rev-vdW-DF2 predicts that Ru(C6H6)(chd)* → Ru(cyclo[CCHCHCHCHCH])(chd)* + H* on Ru(0001) with 7.5 CO/nm² preadsorbed (1.59 nm² cell, chd: 1,3-cyclohexadiene) has a C-H separation at the saddle point for the dissociating bond of 1.60 Å, an imaginary frequency of the transition state (magnitude, rigid slab) of 734 1/cm, a q_Bader(ads) at the TS of 0.20 e and a zero-point energy contribution to the forward activation barrier of -0.17 eV.
RPBE on rescaled PBEsol geometries gives the close-packed B-type step (triangular microfacet) on the (111) surface of cobalt (Fm-3m) (no reconstruction, monolayer-high, from the (553) vicinal surface with 9.2 Å wide terraces) (remark: the same calculation in r2SCAN+rVV10 missed its lab check) a step energy per repeat unit along the edge of 375 meV and a step line energy of 149.2 meV/Å.